{"compound": "a regular Si-O bond near the interface of SiO2 on Si(001)", "system": "0.7 Å into the amorphous SiO2 from interface 1, total charge 0, reaction: among the atoms of Si-O + HF, a step that breaks F-H and forms Si-F and O-H", "method": "r2SCAN+rVV10", "remark": "one path at one site in one model; a more direct path may be much lower; not checked against measurements", "energy of the transition state relative to the neutral site alone and HF in the gas [eV]": 0.73}
{"compound": "regular Hf–O bond, near-interface, HfO2 on Ge(001)", "system": "1.8 Å into the amorphous HfO2 from interface 1, the upper (001) face of Ge against HfO2, total charge 0, reaction: among the atoms of Hf-O + HF, a step that breaks O-Hf, O-Hf, O-Hf, O-Hf, Hf-O and O-H and forms O-Hf and O-H", "method": "DFT-HSE06", "remark": "one path at one site in one model; a more direct path may be much lower; not checked against measurements", "energy of the transition state relative to the neutral site alone and HF in the gas [eV]": 0.43}